First-principles data

Formula & Symmetry & Case & Method & Remark & Result & measured \\
\hline
Ge$_{11}$C & C2, #5 & (100) slab, 8.1 Å film & WC & - & workfunction 4.5 eV & - \\
AlB2-type MoB$_2$ & - & N$_{B}$ center, 1 in 16 & PBEsol & - & substitution energy E$_{sub}$ 2.1 eV & - \\
Fr2HgF2Cl2 & I4/mmm & (100) surface, 12.4 Å film & r²SCAN+rVV10+SOC & doubtful: it includes the strain energy of another functional's geometry & surface energy γ 0.3 J/m^2 & - \\
InAuHf & P$\bar{6}$m2, #187 & (11$\bar{2}$0) slab, 7.0 Å film & BEEF-vdW & - & workfunction 4.5 eV & - \\
Zn$_3$Rh$_2$Mg & P2$_1$/m, #11 & (010) slab, 8.1 Å film & AM05 & doubtful: it includes the strain energy of another functional's geometry & surface energy γ 1.9 J/m^2 & - \\
Pd$_2$Te$_3$ & - & (10-10) film, about 11 Å thick & r2SCAN & - & workfunction 4.8 eV & - \\
Y$_2$TeS & P6$_3$/mmc, #194 & (11$\bar{2}$0) slab, 8.0 Å film & vdW-DF2 & doubtful: it includes the strain energy of another functional's geometry & surface energy γ 0.8 J/m^2 & - \\
In$_2$Pd & Fddd, #70 & (010) slab, 4.9 Å film & WC & - & workfunction 4.0 eV & - \\
fergusonite NbGdO$_4$ & - & (010) slab, 5.5 Å film & PBEsol & - & valence band maximum below the vacuum level 7.0 eV & - \\
Mg3Pd2In & P4/mmm & - & LDA & doubtful: it includes the strain energy of another functional's geometry & formation enthalpy -0.5 eV per atom & - \\
VTi$_2$HfSe$_8$ & P2/m, #10 & sheet, 1 layer & rVV10 & - & formation enthalpy -0.9 eV per atom & - \\
InPt$_3$Sr$_2$Ge$_4$ & P$\bar{4}$m2, #115 & neutral Pt$_{Ge}$ center (site 2 of 3), 30-atom cell & r²SCAN+SOC & - & electronic density of states near the Fermi level (within about 0.4 eV) 0.402 states/eV per atom & - \\
Ru$_2$YbGe$_2$ & I4/mmm, #139 & (100) slab, 10.5 Å film & r2SCAN & - & workfunction 4.3 eV & - \\
Mg4Co & I4/m & Li substituting for Mg, 1 in 20 & HSE06 & - & electronic density of states near the Fermi level (within about 0.4 eV) 0.289 states/eV per atom & - \\
TiNa$_2$GeO$_5$ & P4/nmm, #129 & In$_{Ge}$ center, 1 in 4 & r2SCAN & - & substitution energy E$_{sub}$ 3.6 eV & - \\
Sn$_3$GeSSe$_7$ & P3m1, #156 & Sb$_{Se}$ center (site 7 of 7), 1 in 28 & rVV10 & doubtful & substitution energy E$_{sub}$ 0.5 eV & - \\
LiNi2Cu9 & P-3m1 & - & SevenNet-l3i5 (machine-learned potential) & - & transverse wave speed c$_T$ in a polycrystalline solid 2.397 km/s; Debye temperature (elastic) 354.1 K & - \\
Ge10Si5C & P1 & neutral Si vacancy (site 3 of 5), 32-atom cell & HSE06 & - & electronic density of states near the Fermi level (within about 0.4 eV) 0.117 states/eV per atom & - \\
α-cristobalite SiO2 & P41212 & C substituting for Si, 1 in 16 & HSE06 & - & calculated width of the largest electronic gap close to E$_F$ 7.430 eV; calculated energy separation between the highest filled and lowest empty states 7.430 eV & undoped SiO2 (amorphous): band gap 8.8 eV (photoconductivity threshold taken as the gap) \\
ZrSe & Cmcm, #63 & - & SevenNet-0 (machine-learned potential) & - & volume per atom 21 Å³ per atom & - \\
pyrite-type GeN2 & Pa-3 & (001) surface, 9.4 Å film & HSE06 & - & EA 3.1 eV & - \\
Eu$_2$H$_3$Cl & P$\bar{3}$m1, #164 & neutral V$_{Cl}$ center, 24-atom cell & PBEsol & doubtful & net spin magnetic moment per cell 56.12 μB; largest single-site spin moment (m$_{max}$) 6.623 μB & - \\
InYO$_3$ & P6$_3$cm, #185 & Cd$_{Y}$ center (site 2 of 2), 1 in 6 & HLE17 & - & net spin magnetic moment per cell 1.016 μB; largest single-site spin moment (m$_{max}$) 0.136 μB & - \\
CuCo$_6$Ti$_5$ & C2/m, #12 & neutral V$_{Co}$ center (13-fold site), 24-atom cell & r2SCAN & - & average displacement of first-nearest-neighbor atoms away from the defect site -0.022 angstrom; maximum atomic displacement in the host lattice 0.209 angstrom & - \\